We ran GGA-PBEsol on tetragonal B2Cr2Ir (P4/mbm, #127) and found that its formation energy is -0.4 eV/atom.
When Cu2CoRhO4 (R-3m) (temperature: 300) is calculated with Boltzmann equation in PET-MAD, on a structure that the potential relaxed and DFT didn't, the share of the lattice thermal conductivity that is tunnelling between modes at 300 K by the Boltzmann equation in a learned potential is 0.0 %, the share of the heat-carrying phonons' scattering that is by four-phonon collisions at 300 K by the Boltzmann equation in a learned potential is 13 % and the free path beyond which half of the heat is carried at 300 K by the Boltzmann equation in a learned potential is 84.2 nm.
When trigonal Cd3Mg5O18Ta4 (P3, #143) is calculated with r2SCAN+rVV10, the volume is 12 Å³/atom.
When orthorhombic ClIZn (Pna21, #33) (temperature: 300) is calculated with Boltzmann equation in PET-MAD, on a structure that the potential relaxed and DFT didn't, the share of the lattice thermal conductivity that is tunnelling between modes at 300 K by the Boltzmann equation in a learned potential is 10 %, the share of the heat-carrying phonons' scattering that is by four-phonon collisions at 300 K by the Boltzmann equation in a learned potential is 20 % and the free path beyond which half of the heat is carried at 300 K by the Boltzmann equation in a learned potential is 13.9 nm.